Ta3Co2Si (space group Fd-3m)
functional: r2SCAN
volumetric mass density: 13.40 g/cc
E_hull (compound itself excluded from the hull): 72 meV atom⁻¹
crystal binding energy relative to isolated atoms: 6.66 eV/atom
density of states at the Fermi level: 0.75 per eV per atom

BaSrO₂ (space group P4/mmm)
functional: r2SCAN
volumetric mass density: 5.51 g/cc
E_hull (compound itself excluded from the hull): 52 meV atom⁻¹
crystal binding energy relative to isolated atoms: 5.19 eV/atom

Cs2PtO2 (space group I4/mmm)
functional: r²SCAN+rVV10
volumetric mass density: 6.10 g/cc
E_hull (compound itself excluded from the hull): -18 meV atom⁻¹
crystal binding energy relative to isolated atoms: 3.87 eV/atom

Nb₄C₅ (space group Pm)
functional: r2SCAN
volumetric mass density: 7.02 g/cc
E_hull (compound itself excluded from the hull): 279 meV atom⁻¹
crystal binding energy relative to isolated atoms: 7.37 eV/atom
density of states at the Fermi level: 0.30 per eV per atom

Ta₃AsS₃ (space group P6₃/m)
functional: r2SCAN
volumetric mass density: 8.50 g/cc
crystal binding energy relative to isolated atoms: 6.08 eV/atom
density of states at the Fermi level: 0.367 per eV per atom

NiBe₇Zn₄ (space group R3̄m)
functional: r2SCAN
volumetric mass density: 5.33 g/cc
E_hull (compound itself excluded from the hull): 32 meV atom⁻¹
crystal binding energy relative to isolated atoms: 3.19 eV/atom
density of states at the Fermi level: 0.15 per eV per atom

KRh₃O₆ (space group P6₃/m)
functional: r2SCAN
volumetric mass density: 4.77 g/cc
E_hull (compound itself excluded from the hull): 63 meV atom⁻¹
crystal binding energy relative to isolated atoms: 4.50 eV/atom
density of states at the Fermi level: 0.77 per eV per atom

Al₂O₃ (space group Pm)
functional: r2SCAN
volumetric mass density: 3.42 g/cc
E_hull (compound itself excluded from the hull): 70 meV atom⁻¹
crystal binding energy relative to isolated atoms: 6.38 eV/atom
observed: Al2O3 (hexagonal, R-3c): cohesive energy = 6.342 eV per atom (0 K); Al2O3 (phase not stated): density = 3.95 g/cm³ (fiber)

LaY₅HgN₆ (space group P4/nmm)
functional: r2SCAN
volumetric mass density: 6.73 g/cc
E_hull (compound itself excluded from the hull): 28 meV atom⁻¹
crystal binding energy relative to isolated atoms: 5.85 eV/atom
density of states at the Fermi level: 0.09 per eV per atom

Zn₂SiS₄ (space group I4̄)
functional: r2SCAN
volumetric mass density: 3.40 g/cc
E_hull (compound itself excluded from the hull): 25 meV atom⁻¹

LaNi2Ga (space group Pmma)
functional: r2SCAN
volumetric mass density: 7.65 g/cc
E_hull (compound itself excluded from the hull): 5 meV atom⁻¹
crystal binding energy relative to isolated atoms: 4.53 eV/atom
density of states at the Fermi level: 0.50 per eV per atom

GdAgCd₁₀O₈S₄ (space group P1)
functional: r2SCAN
volumetric mass density: 6.74 g/cc
E_hull (compound itself excluded from the hull): 162 meV atom⁻¹
crystal binding energy relative to isolated atoms: 3.34 eV/atom

BeGeN₂ (space group Pbam)
functional: r2SCAN
volumetric mass density: 4.89 g/cc
E_hull (compound itself excluded from the hull): 9 meV atom⁻¹
crystal binding energy relative to isolated atoms: 5.07 eV/atom

Sc₆Rh₈Hg₃ (space group P4/mmm)
functional: r2SCAN
volumetric mass density: 9.59 g/cc
E_hull (compound itself excluded from the hull): 40 meV atom⁻¹
crystal binding energy relative to isolated atoms: 4.84 eV/atom
density of states at the Fermi level: 0.30 per eV per atom

KHf₂₀Ta₆C₂₄Se₄ (space group Pm)
functional: r2SCAN
volumetric mass density: 11.70 g/cc
E_hull (compound itself excluded from the hull): 41 meV atom⁻¹
crystal binding energy relative to isolated atoms: 7.76 eV/atom
density of states at the Fermi level: 0.18 per eV per atom

LiMg₂AlF₈ (space group P4̄2₁m)
functional: r2SCAN
volumetric mass density: 3.14 g/cc
E_hull (compound itself excluded from the hull): 37 meV atom⁻¹
crystal binding energy relative to isolated atoms: 5.02 eV/atom